First-principles data

Calculations on FeCo8 in I4/mmm ([100] axis strained uniaxially by -1.6%) with PBEsol+DMFT yield a maximum long-time d-shell magnetic moment in the paramagnetic phase of 1.639 μ_B, a largest instantaneous d-shell magnetic moment of 2.317 μ_B and a mass enhancement m*/m of 2.238. With PBEsol+DMFT, we obtain for VNi3 in P63/mmc a maximum long-time d-shell magnetic moment in the paramagnetic phase of 0.391 μ_B, a largest instantaneous d-shell magnetic moment of 1.932 μ_B and a mass enhancement m*/m of 1.458. Calculations on Ir2PtNi in P4/mmm with PBEsol+DMFT yield a maximum long-time d-shell magnetic moment in the paramagnetic phase of 0.136 μ_B, a largest instantaneous d-shell magnetic moment of 1.079 μ_B and a mass enhancement m*/m of 1.130. Calculations on Mn4As3 in C2/m with PBEsol+DMFT (remark: not the ground state) yield a maximum long-time d-shell magnetic moment in the paramagnetic phase of 2.567 μ_B and a largest instantaneous d-shell magnetic moment of 2.961 μ_B. With PBEsol+DMFT, we obtain for AgMn2GaTe4 in I-42m (remark: not the ground state) a maximum long-time d-shell magnetic moment in the paramagnetic phase of 4.267 μ_B and a largest instantaneous d-shell magnetic moment of 4.323 μ_B. Calculations on RuAg6Pd2 in Immm with PBEsol+DMFT yield a maximum long-time d-shell magnetic moment in the paramagnetic phase of 1.526 μ_B, a largest instantaneous d-shell magnetic moment of 1.974 μ_B and a mass enhancement m*/m of 2.581. With PBEsol+DMFT, we obtain for IrCo8 in I4/mmm a maximum long-time d-shell magnetic moment in the paramagnetic phase of 0.602 μ_B, a largest instantaneous d-shell magnetic moment of 1.585 μ_B and a mass enhancement m*/m of 1.919. Calculations on Sc3TiSn2N2 in P3m1 ((0001)-plane biaxial strain: +0.8%) with PBEsol+DMFT yield a maximum long-time d-shell magnetic moment in the paramagnetic phase of 0.170 μ_B, a largest instantaneous d-shell magnetic moment of 1.576 μ_B and a mass enhancement m*/m of 1.103. With PBEsol+DMFT, we obtain for LaMn2 in Fd-3m (at the lattice parameters of LaAl2) a maximum long-time d-shell magnetic moment in the paramagnetic phase of 3.665 μ_B and a largest instantaneous d-shell magnetic moment of 3.787 μ_B. Calculations on V2IrNi2Si4 in P3m1 (+2% uniaxial strain along [0001], other dimensions held) with PBEsol+DMFT yield a maximum long-time d-shell magnetic moment in the paramagnetic phase of 0.843 μ_B, a largest instantaneous d-shell magnetic moment of 2.118 μ_B and a mass enhancement m*/m of 1.605. With PBEsol+DMFT, we obtain for 1T-VTe2 ([0001] axis strained uniaxially by +1%) a maximum long-time d-shell magnetic moment in the paramagnetic phase of 0.938 μ_B, a largest instantaneous d-shell magnetic moment of 2.122 μ_B and a mass enhancement m*/m of 1.896. Calculations on AlNbCN in C2/m with PBEsol+DMFT yield a maximum long-time d-shell magnetic moment in the paramagnetic phase of 0.063 μ_B, a largest instantaneous d-shell magnetic moment of 1.632 μ_B and a mass enhancement m*/m of 1.070. Calculations on IrCoSi in P4/nmm with PBEsol+DMFT yield a maximum long-time d-shell magnetic moment in the paramagnetic phase of 0.302 μ_B, a largest instantaneous d-shell magnetic moment of 1.405 μ_B and a mass enhancement m*/m of 1.314. With PBEsol+DMFT, we obtain for Ti2FeIr in P4/mmm a maximum long-time d-shell magnetic moment in the paramagnetic phase of 0.632 μ_B, a largest instantaneous d-shell magnetic moment of 1.771 μ_B and a mass enhancement m*/m of 1.600. Calculations on V2RhS4Se2 in P3m1 with PBEsol+DMFT yield a maximum long-time d-shell magnetic moment in the paramagnetic phase of 0.516 μ_B, a largest instantaneous d-shell magnetic moment of 1.831 μ_B and a mass enhancement m*/m of 1.443. Calculations on TiW3Co8 in P-4m2 with PBEsol+DMFT yield a maximum long-time d-shell magnetic moment in the paramagnetic phase of 0.354 μ_B, a largest instantaneous d-shell magnetic moment of 1.607 μ_B and a mass enhancement m*/m of 1.441. With PBEsol+DMFT, we obtain for Sb4MnSe8 in R-3m (+2.4% biaxial strain in the (0001) plane) a maximum long-time d-shell magnetic moment in the paramagnetic phase of 4.109 μ_B and a largest instantaneous d-shell magnetic moment of 4.194 μ_B. Calculations on CaFeOS in Cmc21 with PBEsol+DMFT yield a maximum long-time d-shell magnetic moment in the paramagnetic phase of 3.791 μ_B and a largest instantaneous d-shell magnetic moment of 3.821 μ_B. Calculations on Sc2FeAlC in P4/mmm (at a pressure of 9 GPa) with PBEsol+DMFT yield a maximum long-time d-shell magnetic moment in the paramagnetic phase of 0.327 μ_B, a largest instantaneous d-shell magnetic moment of 1.784 μ_B and a mass enhancement m*/m of 1.300. Calculations on WNi3 in Pm-3n with PBEsol+DMFT yield a maximum long-time d-shell magnetic moment in the paramagnetic phase of 0.014 μ_B, a largest instantaneous d-shell magnetic moment of 1.040 μ_B and a mass enhancement m*/m of 1.141. With PBEsol+DMFT, we obtain for PdAu2 in C2/m a maximum long-time d-shell magnetic moment in the paramagnetic phase of 0.013 μ_B, a largest instantaneous d-shell magnetic moment of 0.619 μ_B and a mass enhancement m*/m of 1.021. Calculations on NbO in I-4m2 with PBEsol+DMFT yield a maximum long-time d-shell magnetic moment in the paramagnetic phase of 0.128 μ_B, a largest instantaneous d-shell magnetic moment of 1.598 μ_B and a mass enhancement m*/m of 1.118. With PBEsol+DMFT, we obtain for CoAu4Cu3 in Pmmm a maximum long-time d-shell magnetic moment in the paramagnetic phase of 1.821 μ_B and a largest instantaneous d-shell magnetic moment of 1.942 μ_B. With PBEsol+DMFT, we obtain for NiFe2Se4 in C2/m (-2.25% biaxial strain in the (001) plane, other dimensions held) a maximum long-time d-shell magnetic moment in the paramagnetic phase of 1.667 μ_B, a largest instantaneous d-shell magnetic moment of 2.318 μ_B and a mass enhancement m*/m of 2.989.